Experiment gives TiO2 (rutile, P42/mnm) an electron affinity of 4 eV.
Task: estimate the DFT (r2SCAN) result for the (100) surface of TiO2(B) (space group C2/m) (11.5 Å film).
Answer: electron affinity 4.61 eV